Q: What does r2SCAN give for Rb4IrO4 [No. 12] (on the lattice of Cs4IrO4)?
A: The net moment is 0.33 μB per atom.

Task: estimate the WC result for Sr2CrTaO6 [I4/m] (remark: not the ground state).
Answer: net moment 0.30 μB per atom